r²SCAN gives TiNi14Si [C2/m] a density of 8.68 g/cm³, an energy above competing phases of 56 meV/atom, a cohesive energy of 4.83 eV/atom and a states at Fermi level of 1.03 per eV per atom. r2SCAN+rVV10 gives CaY₁₄HfON₁₅ [#51] a bulk modulus of 174 GPa. r²SCAN predicts that InAlO₃ [#12] has a magnetic moment of 0.0 μB/atom. SCAN gives PbGaF₇ [#74] a volume of 16 Å³/atom. evGW0 predicts that Be₄SeS₃ [#215] has a computed band gap of 4.5 eV. r2SCAN0 predicts that Ba3Si6O12N2 [P-3] has a formation energy of -3.0 eV/atom. r²SCAN predicts that Ge₃Mo₄N₃ [#193] has a formation energy of -0.1 eV/atom. DD-RSH-CAM predicts that low-pressure Mg₃BN₃ has a computed band gap of 3.5 eV. r2SCAN+rVV10 gives Cd₂Sn₂Sb₃As [#5] a formation energy of -0.1 eV/atom. r²SCAN gives the (001) surface of Ta7Si5As6Se [P-4m2] (slab: large) an adsorption energy of H by r2SCAN of -0.09 eV, an adsorption energy of CO by r2SCAN of -0.70 eV and an adsorption energy of H less that of CO by r2SCAN of 0.61 eV. r²SCAN gives Sc₄Pt₇Si₂ [#55] a shear modulus of 75 GPa and a Young's modulus of 197 GPa. r²SCAN predicts that the Ru₃IrZnGa₃ (112̄0) surface [#166] (remark: on the RuIrZnGa side of (11−20), nearest to Ir and Ru) has a barrier to splitting gaseous H2O in r2SCAN of 0.22 eV, a barrier to splitting adsorbed H2O in r2SCAN of 0.72 eV and a transition-state energy for splitting H2O in r2SCAN of 0.22 eV. LDA gives HfPt₅In [#123] a volume of 17 Å³/atom. r2SCAN+rVV10 predicts that CsMgBi [#194] has a formation energy of -0.5 eV/atom. r²SCAN predicts that CaMgSi [#129] has a formation energy of -0.5 eV/atom. r²SCAN predicts that PaPt₅Si [#123] has a density of 17.31 g/cm³, an energy above competing phases of 28 meV/atom, a cohesive energy of 6.56 eV/atom and a states at Fermi level of 0.52 per eV per atom.